r²SCAN run on tetragonal CuGa2S4 (P-42m) finished: ρλ figure of merit along the worst transport axis = 156 ×10⁻¹⁶ Ω m²
r²SCAN run on tetragonal Mo5CrSi2 (P-4m2) finished: ρλ figure of merit along the worst transport axis = 10.6 ×10⁻¹⁶ Ω m², current spin polarization = 1 %